First-principles data

Q: What does r2SCAN+D3(BJ) give for cubic tin(IV) iodide [P$\bar{4}$3m]?
A: The cell parameter a is 6.155 Å, the D$_{calc}$ is 4.461 g/cc and the avg. NN distance r$_{NN}$ is 2.685 Å.
Experimentally, SnI4 (Pa-3) has a density of 4.46 g/cm³ (288 to 298 K).